When a Ga vacancy with added H (charge 0; 1.5 Å into the amorphous InGa3Zn2O8 from the interface; nearest its centre are O at 1.0 Å, Zn at 1.2 Å and H at 1.7 Å) in a stack of Al$_{2}$O$_{3}$ on InGa$_{3}$Zn$_{2}$O$_{8}$ (both amorphous) is calculated with PBEsol on HSE06 geometries (remark: atoms' shifts narrowly missed their lab check; one small model of the interface; includes a wider rearrangement of the stack; atoms move off their sites), the initial-state O 1s BE with the defect minus that without it, for one atom 3.6 Å from the defect center is -1.07 eV, the initial-state Ga 2p BE with the defect minus that without it, for one atom 3.6 Å from the defect center is 0.15 eV, the initial-state Al 2p BE with the defect minus that without it, for one atom 3.8 Å from the defect center is 0.03 eV, the initial-state O 1s core-electron binding energy shift (ΔCEBE) induced by the defect on one atom lying 3.9 Å from its centre, the lower in value of 2 classes at that radius is 0.06 eV, the defect-induced ΔE$_{B}$(O 1s) (initial state, one atom 3.9 Å from the defect center, higher of 2 distinct values there) is 0.19 eV and the initial-state Ga 2p BE with the defect minus that without it, for one atom 4.4 Å from the defect center is 0.31 eV.
When an O vacancy (charge +2; 6.4 Å into the amorphous HfO2 from the interface; nearest its centre are O at 0.2 Å, Hf at 2.0 Å and Hf at 2.2 Å) in a stack of a-HfO$_{2}$ on monolayer WSe$_{2}$ is calculated with PBEsol on HSE06+D3(BJ) geometries (remark: atoms' shifts narrowly missed their lab check; one small model of the interface; includes a wider rearrangement of the stack; an unsure alignment; atoms move off their sites; the defect has rebonded away from its first site), the initial-state O 1s BE with the defect minus that without it, for one atom 0.2 Å from the defect center is 0.28 eV, the initial-state Hf 4f BE with the defect minus that without it, for one atom 2.0 Å from the defect center is 0.38 eV, the initial-state Hf 4f core-electron binding energy shift (ΔCEBE) induced by the defect on one atom lying 2.2 Å from its centre, the lower in value of 2 classes at that radius is 0.28 eV, the defect-induced ΔE$_{B}$(Hf 4f) (initial state, one atom 2.2 Å from the defect center, higher of 2 distinct values there) is 0.41 eV, the initial-state O 1s BE with the defect minus that without it, for one atom 2.6 Å from the defect center is 0.29 eV and the initial-state O 1s core-electron binding energy shift (ΔCEBE) induced by the defect on one atom lying 2.7 Å from its centre, the lower in value of 2 classes at that radius is 0.06 eV.
When a Ge dangling bond (backed by two Ge and one O) with P in place of the Ge (charge 0; 0.6 Å into the Ge from the interface; nearest its centre are P at 0.0 Å, O at 1.6 Å and Ge at 2.4 Å) in a stack of SiO2 on Ge(001) is calculated with PBEsol on HSE06 geometries (remark: atoms' shifts narrowly missed their lab check; one small model of the interface), the initial-state O 1s BE with the defect minus that without it, for one atom 1.6 Å from the defect center is 0.96 eV, the mean initial-state Ge 2p core-level shift (CLS) in binding energy due to the defect for 2 atoms at 2.4 Å from its centre is 0.07 eV, the initial-state Si 2p BE with the defect minus that without it, for one atom 3.1 Å from the defect center is 0.46 eV, the initial-state O 1s BE with the defect minus that without it, for one atom 3.3 Å from the defect center is 0.14 eV, the initial-state O 1s BE with the defect minus that without it, for one atom 3.6 Å from the defect center is -0.03 eV and the initial-state Ge 2p BE with the defect minus that without it, for one atom 3.6 Å from the defect center is -0.02 eV.
We ran PBEsol on r²SCAN geometries on Al on Hf's site (3.3 Å into the monoclinic HfO2(010) from the electrode's outer plane; nearest its centre are Al at 0.0 Å, O at 1.8 Å and O at 1.8 Å) in a stack of monoclinic HfO$_{2}$(010) slab contacted on both sides by TiN(001) (remark: atoms' shifts narrowly missed their lab check; one small model of the interface; the stack has a lower, rebuilt form) and found that its initial-state O 1s core-electron binding energy shift (ΔCEBE) induced by the defect on one atom lying 1.8 Å from its centre, the lower in value of 2 classes at that radius is -0.41 eV, its defect-induced ΔE$_{B}$(O 1s) (initial state, one atom 1.8 Å from the defect center, higher of 2 distinct values there) is 0.06 eV, its initial-state O 1s core-electron binding energy shift (ΔCEBE) induced by the defect on one atom lying 1.9 Å from its centre, the lower in value of 2 classes at that radius is -0.19 eV, its defect-induced ΔE$_{B}$(O 1s) (initial state, one atom 1.9 Å from the defect center, higher of 2 distinct values there) is -0.06 eV, its initial-state O 1s BE with the defect minus that without it, for one atom 2.0 Å from the defect center is -0.07 eV and its initial-state O 1s BE with the defect minus that without it, for one atom 3.0 Å from the defect center is -0.62 eV.
When an O vacancy (charge +2; 0.5 Å into the amorphous Al2O3 from the interface; nearest its centre are O at 1.5 Å, Al at 2.0 Å and O at 2.0 Å) in a stack of ZrO$_{2}$ on Al$_{2}$O$_{3}$ (both amorphous) is calculated with PBEsol on HSE06 geometries (remark: atoms' shifts narrowly missed their lab check; one small model of the interface; includes a wider rearrangement of the stack), the initial-state O 1s core-electron binding energy shift (ΔCEBE) induced by the defect on one atom lying 2.9 Å from its centre, the lower in value of 2 classes at that radius is 0.48 eV, the defect-induced ΔE$_{B}$(O 1s) (initial state, one atom 2.9 Å from the defect center, higher of 2 distinct values there) is 0.64 eV, the initial-state O 1s BE with the defect minus that without it, for one atom 3.1 Å from the defect center is 0.20 eV, the initial-state O 1s BE with the defect minus that without it, for one atom 3.2 Å from the defect center is 0.24 eV, the defect-induced ΔE$_{B}$(O 1s) (initial state, one atom 3.3 Å from the defect center, 3rd highest of 3 distinct values there) is -0.16 eV and the change in O 1s binding energy on introducing the defect (initial-state model, single-atom value, 2nd highest among 3 kinds of site 3.3 Å from the defect centre) is -0.08 eV.
When interstitial N (1.4 Å outside the electrode's outer plane that the polarization points away from; nearest its centre are N at 0.0 Å, Ti at 2.0 Å and Ti at 2.1 Å) in a stack of TiN(111)/Hf$_{0.5}$Zr$_{0.5}$O$_{2}$ (orthorhombic)/TiN(111) + 5.6 O/nm² is calculated with PBEsol on r²SCAN geometries (remark: atoms' shifts narrowly missed their lab check; one small model of the interface; the oxide has a head-to-head domain wall; includes a wider rearrangement of the stack; atoms move off their sites), the initial-state O 1s BE with the defect minus that without it, for one atom 3.3 Å from the defect center is -0.21 eV and the initial-state O 1s BE with the defect minus that without it, for one atom 3.4 Å from the defect center is -0.39 eV.
We ran PBEsol on HSE06 geometries on a Si dangling bond (backed by three Si, a centre of the Pb family) with P in place of the Si (charge 0; 0.9 Å into the Si from the interface; nearest its centre are P at 0.0 Å, Si at 2.2 Å and Si at 2.3 Å) in a stack of Si(001) with an overlayer of Si$_{4}$O$_{5}$N$_{2}$ (remark: atoms' shifts narrowly missed their lab check; one small model of the interface) and found that its mean initial-state O 1s core-level shift (CLS) in binding energy due to the defect for 2 atoms at 3.8 Å from its centre is 0.00 eV and its initial-state O 1s BE with the defect minus that without it, for one atom 3.9 Å from the defect center is 0.02 eV.
We ran PBEsol on HSE06 geometries on an N vacancy (charge +1; 0.7 Å into the amorphous Si2N2O from the interface; nearest its centre are O at 0.4 Å, Si at 1.6 Å and Si at 2.1 Å) in a stack of Si(001) with an overlayer of Si$_{2}$N$_{2}$O (remark: atoms' shifts narrowly missed their lab check; one small model of the interface; atoms move off their sites) and found that its initial-state O 1s BE with the defect minus that without it, for one atom 0.4 Å from the defect center is 0.43 eV, its initial-state Si 2p BE with the defect minus that without it, for one atom 1.6 Å from the defect center is 0.40 eV, its initial-state Si 2p BE with the defect minus that without it, for one atom 2.1 Å from the defect center is 0.05 eV, its initial-state N 1s BE with the defect minus that without it, for one atom 2.6 Å from the defect center is 0.18 eV, its initial-state Si 2p BE with the defect minus that without it, for one atom 2.6 Å from the defect center is 0.21 eV and its initial-state ΔBE(N 1s) due to the defect (avg. of 2 atoms, lower ΔBE of 2 site types 2.7 Å from defect center) is 0.10 eV.
We ran PBEsol on HSE06 geometries on interstitial H (charge -1; 1.5 Å into the amorphous SiO2 from the interface; nearest its centre are H at 0.0 Å, Si at 1.5 Å and O at 2.3 Å) in a stack of (001)-oriented monoclinic HfO$_{2}$ on amorphous SiO$_{2}$ (remark: atoms' shifts narrowly missed their lab check; one small model of the interface; atoms move off their sites) and found that its defect-induced ΔE$_{B}$(O 1s) (initial state, one atom 3.7 Å from the defect center, higher of 2 distinct values there) is -0.79 eV, its initial-state Si 2p core-electron binding energy shift (ΔCEBE) induced by the defect on one atom lying 3.9 Å from its centre, the lower in value of 2 classes at that radius is -0.38 eV, its defect-induced ΔE$_{B}$(Si 2p) (initial state, one atom 3.9 Å from the defect center, higher of 2 distinct values there) is -0.21 eV and its initial-state Hf 4f BE with the defect minus that without it, for one atom 3.9 Å from the defect center is -0.25 eV.
We ran PBEsol on HSE06 geometries on an O vacancy with added 2 H (charge +4; 0.4 Å into the amorphous SiO2 from the interface; nearest its centre are O at 0.6 Å, H at 1.2 Å and Si at 1.2 Å) in a stack of amorphous SiO$_{2}$ with an orthorhombic Hf$_{0.5}$Zr$_{0.5}$O$_{2}$(100) overlayer (remark: atoms' shifts narrowly missed their lab check; one small model of the interface; the alloy is an ordered stand-in; the passivant doesn't stay bonded at the defect) and found that its initial-state O 1s BE with the defect minus that without it, for one atom 2.8 Å from the defect center is 0.88 eV, its initial-state O 1s BE with the defect minus that without it, for one atom 3.3 Å from the defect center is 0.74 eV, its initial-state Zr 3d BE with the defect minus that without it, for one atom 3.4 Å from the defect center is 1.04 eV, its initial-state O 1s core-electron binding energy shift (ΔCEBE) induced by the defect on one atom lying 4.4 Å from its centre, the lower in value of 2 classes at that radius is 0.91 eV, its defect-induced ΔE$_{B}$(O 1s) (initial state, one atom 4.4 Å from the defect center, higher of 2 distinct values there) is 1.28 eV and its initial-state O 1s BE with the defect minus that without it, for one atom 4.6 Å from the defect center is 1.93 eV.
When an O vacancy (charge +2; 1.1 Å into the amorphous HfO2 from the interface; nearest its centre are O at 1.6 Å, Hf at 2.0 Å and O at 2.0 Å) in a stack of HfO$_{2}$ on InGa$_{3}$Zn$_{2}$O$_{8}$ (both amorphous) is calculated with PBEsol on HSE06 geometries (remark: atoms' shifts narrowly missed their lab check; one small model of the interface; includes a wider rearrangement of the stack), the initial-state O 1s BE with the defect minus that without it, for one atom 1.6 Å from the defect center is 0.57 eV, the initial-state Hf 4f BE with the defect minus that without it, for one atom 2.0 Å from the defect center is 0.43 eV, the initial-state O 1s BE with the defect minus that without it, for one atom 2.0 Å from the defect center is 0.73 eV, the initial-state O 1s BE with the defect minus that without it, for one atom 2.6 Å from the defect center is 0.61 eV, the initial-state Zn 2p BE with the defect minus that without it, for one atom 2.7 Å from the defect center is 0.01 eV and the initial-state O 1s BE with the defect minus that without it, for one atom 2.9 Å from the defect center is -0.26 eV.
When Sn on Ga's site with added H (charge +2; 1.1 Å into the amorphous InGaZnO4 from the interface; nearest its centre are O at 0.9 Å, H at 1.2 Å and Sn at 1.2 Å) in a stack of Al$_{2}$O$_{3}$ on InGaZnO$_{4}$ (both amorphous) is calculated with PBEsol on HSE06 geometries (remark: atoms' shifts narrowly missed their lab check; one small model of the interface; includes a wider rearrangement of the stack), the initial-state O 1s core-electron binding energy shift (ΔCEBE) induced by the defect on one atom lying 3.1 Å from its centre, the lower in value of 2 classes at that radius is 0.26 eV, the defect-induced ΔE$_{B}$(O 1s) (initial state, one atom 3.1 Å from the defect center, higher of 2 distinct values there) is 0.45 eV, the initial-state O 1s core-electron binding energy shift (ΔCEBE) induced by the defect on one atom lying 3.2 Å from its centre, the lower in value of 2 classes at that radius is 0.06 eV, the defect-induced ΔE$_{B}$(O 1s) (initial state, one atom 3.2 Å from the defect center, higher of 2 distinct values there) is 0.44 eV, the initial-state O 1s BE with the defect minus that without it, for one atom 3.3 Å from the defect center is 0.51 eV and the initial-state Zn 2p BE with the defect minus that without it, for one atom 3.5 Å from the defect center is 0.31 eV.
When an O vacancy with added 2 H (charge +2; 1.8 Å into the amorphous Al2O3 from the interface; nearest its centre are O at 1.3 Å, H at 1.3 Å and Al at 1.9 Å) in a stack of Al$_{2}$O$_{3}$ on SiO$_{2}$ (both amorphous) is calculated with PBEsol on HSE06 geometries (remark: atoms' shifts narrowly missed their lab check; one small model of the interface; includes a wider rearrangement of the stack), the initial-state O 1s BE with the defect minus that without it, for one atom 1.3 Å from the defect center is 2.15 eV, the initial-state Al 2p BE with the defect minus that without it, for one atom 1.9 Å from the defect center is 1.14 eV, the initial-state Al 2p BE with the defect minus that without it, for one atom 2.0 Å from the defect center is 1.05 eV, the initial-state Al 2p BE with the defect minus that without it, for one atom 2.1 Å from the defect center is 1.17 eV, the initial-state O 1s BE with the defect minus that without it, for one atom 2.2 Å from the defect center is 0.53 eV and the initial-state O 1s BE with the defect minus that without it, for one atom 2.4 Å from the defect center is 0.84 eV.
When S on O's site (charge +2; 0.6 Å into the amorphous Al2O3 from the interface; nearest its centre are S at 0.0 Å, S at 2.0 Å and Al at 2.4 Å) in a stack of a-Al$_{2}$O$_{3}$ on monolayer MoS$_{2}$ is calculated with PBEsol on HSE06+D3(BJ) geometries (remark: atoms' shifts narrowly missed their lab check; one small model of the interface; includes a wider rearrangement of the stack; atoms move off their sites), the initial-state O 1s BE with the defect minus that without it, for one atom 3.2 Å from the defect center is 0.67 eV, the initial-state Al 2p BE with the defect minus that without it, for one atom 3.2 Å from the defect center is 1.10 eV, the initial-state O 1s BE with the defect minus that without it, for one atom 3.3 Å from the defect center is 1.08 eV, the initial-state S 2p BE with the defect minus that without it, for one atom 3.5 Å from the defect center is 0.48 eV, the initial-state O 1s BE with the defect minus that without it, for one atom 3.5 Å from the defect center is 0.68 eV and the initial-state S 2p BE with the defect minus that without it, for one atom 3.6 Å from the defect center is 0.51 eV.
When an In vacancy with added 3 H (charge 0; 3.4 Å into the amorphous In2O3 from the interface; nearest its centre are H at 0.6 Å, O at 1.4 Å and H at 1.8 Å) in a stack of HfO$_{2}$ on In$_{2}$O$_{3}$ (both amorphous) is calculated with PBEsol on HSE06 geometries (remark: atoms' shifts narrowly missed their lab check; one small model of the interface; includes a wider rearrangement of the stack), the initial-state O 1s BE with the defect minus that without it, for one atom 1.4 Å from the defect center is 0.69 eV, the initial-state O 1s BE with the defect minus that without it, for one atom 2.0 Å from the defect center is -0.18 eV, the initial-state O 1s core-electron binding energy shift (ΔCEBE) induced by the defect on one atom lying 2.3 Å from its centre, the lower in value of 2 classes at that radius is -0.03 eV, the defect-induced ΔE$_{B}$(O 1s) (initial state, one atom 2.3 Å from the defect center, higher of 2 distinct values there) is 0.80 eV, the initial-state O 1s BE with the defect minus that without it, for one atom 2.7 Å from the defect center is 0.87 eV and the initial-state In 3d BE with the defect minus that without it, for one atom 2.8 Å from the defect center is 0.01 eV.
When an O vacancy with added S (charge 0; 1.5 Å into the amorphous InGaZnO4 from the interface; nearest its centre are S at 0.0 Å, In at 2.5 Å and In at 2.5 Å) in a stack of SiO$_{2}$ on InGaZnO$_{4}$ (both amorphous) is calculated with PBEsol on HSE06 geometries (remark: atoms' shifts narrowly missed their lab check; one small model of the interface), the initial-state O 1s BE with the defect minus that without it, for one atom 3.2 Å from the defect center is -0.11 eV, the defect-induced ΔE$_{B}$(O 1s) (initial state, one atom 3.3 Å from the defect center, 3rd highest of 3 distinct values there) is -0.13 eV, the change in O 1s binding energy on introducing the defect (initial-state model, single-atom value, 2nd highest among 3 kinds of site 3.3 Å from the defect centre) is -0.06 eV, the defect-induced initial-state O 1s binding-energy shift for one atom 3.3 Å from the defect center (highest value among 3 site types at that distance) is 0.08 eV, the initial-state O 1s BE with the defect minus that without it, for one atom 3.4 Å from the defect center is 0.02 eV and the initial-state Zn 2p BE with the defect minus that without it, for one atom 3.5 Å from the defect center is -0.01 eV.